Simulation summary

* τ1-Al3Fe3Si2: r2SCAN meta-GGA d ln M/d ln V 3.55, bulk modulus B 148 GPa